First-principles data

Calculations on Y6In2C [Fm-3m] with r²SCAN yield a PDOS(E_F) of yttrium 4d orbitals per eV per atom of Y of 0.75, a PDOS(E_F) of indium 5s orbitals per eV per atom of In of 0.002, a PDOS(E_F) of indium 5p orbitals per eV per atom of In of 0.064 and a PDOS(E_F) of carbon 2p orbitals per eV per atom of C of 0.016.